First-principles data

ferruccite (sodium fluoborate) (space group Cmcm, no. 63), +1.2% shear strain between [010] and [001]
functional: HSE06@PBE
calculated band gap: 10.28 eV

LaOCl (lanthanum oxide chloride), two-dimensional (2D) nanosheet
functional: PBEsol
ionization potential: 7.14 eV

TiCo4Al (space group F-43m)
functional: PBEsol
energy of formation: -0.34 eV per atom

AgInMo₂O₈ (silver indium molybdate) (space group I4̄, no. 82)
functional: CHGNet 0.3.0 (machine-learned potential)
volume: 13.1 Å³ per atom